## gaseous LuI⁺, doublet, cation of: lutetium monoiodide
ωB97X-D3(BJ) results
r(Lu-I): 2.588 Å

## gaseous LuI2⁺, singlet, cation of: lutetium diiodide
ωB97X-D3(BJ) results
lutetium–iodine distance (centre to ligand): 2.627 Å
I–Lu–I angle: 116 degrees